{"formula": "HfPtSi", "sg": "Pnma", "xc": "HSE06 + spin-orbit coupling", "intrinsic Saa(300 K) [μV K⁻¹]": 28, "intrinsic Saa(600 K) [μV K⁻¹]": 51, "intrinsic Saa(900 K) [μV K⁻¹]": 44, "Seebeck coefficient along b at zero doping and T = 300 K [μV K⁻¹]": -27, "Seebeck coefficient along b at zero doping and T = 600 K [μV K⁻¹]": -38, "Seebeck coefficient along b at zero doping and T = 900 K [μV K⁻¹]": -39}
{"formula": "rubidium guanidinate", "sg": "Pnma", "xc": "r²SCAN+rVV10", "rms displacement of Rb along the a axis at 298 K [Å]": 0.150, "root mean square displacement (RMSD) of Rb along the crystallographic b axis at 298 K [Å]": 0.147, "u_rms of Rb along c at 298 K [Å]": 0.143, "rms displacement of C along the a axis at 298 K [Å]": 0.121, "root mean square displacement (RMSD) of C along the crystallographic b axis at 298 K [Å]": 0.123, "u_rms of C along c at 298 K [Å]": 0.128}
{"formula": "RbLi2Ga2(BO3)3", "sg": "P2/c", "xc": "r2SCAN", "Rb-projected mean phonon frequency [cm-1]": 74, "Li-projected mean phonon frequency [cm-1]": 461, "Ga-projected mean phonon frequency [cm-1]": 247, "B-projected mean phonon frequency [cm-1]": 900, "O-projected mean phonon frequency [cm-1]": 507}
{"formula": "Ti2GeSi3", "sg": "Pmmn", "case": "at 600 K", "xc": "r2SCAN", "remark": "metallic, and in good metals electrons carry most of the heat; by r2SCAN, their part is 38 W/(m K) at 300 K; the lattice part leaves out scattering by electrons, so may be too high", "phonon thermal conductivity [W/m-K]": 9.4, "lattice contribution to thermal conductivity in the isotopically pure limit [W/m-K]": 9.8, "κph with boundary scattering for 100 nm grains [W/m-K]": 7.3, "phonon thermal diffusivity Dph [mm²/s]": 3.4, "CV [MJ/(m³ K)]": 2.73, "heat-capacity-weighted anharmonic linewidth (% of frequency)": 1.4}